1. ordered CdS₀.₂₅Se₀.₇₅ in No. 156, Ag substituting for Cd (site 3 of 8), 1-in-24 replacement: r2SCAN (remark: doubtful: the moment doesn't fit the electron count, so bands are partly filled on this k-mesh) total spin magnetic moment of the cell 0.555 Bohr magnetons, largest local magnetic moment (spin contribution) 0.089 Bohr magnetons